Simulation summary

Formula & Symmetry & Functional & Result \\
\hline
strontium copper fluoride (Sr₂CuF₈) & P1̄, #2 & DFT (r2SCAN) & hole mass (at 28° from [11−1]) 1.4 m_e; hole mass (at 3° from [1−1−1]) 22 m_e \\
RbNi2Te3 & P-3m1 & r2SCAN+rVV10 & electrons per atom (filled shells, Rb 4p) 6.0; band centre from the valence band top (filled shells, Rb 4p) -11.92 eV; electrons per atom (filled shells, Ni 3d) 8.9; band centre from the valence band top (filled shells, Ni 3d) -1.77 eV; electrons per atom (filled shells, Te 5s) 1.8; band centre from the valence band top (filled shells, Te 5s) -11.51 eV \\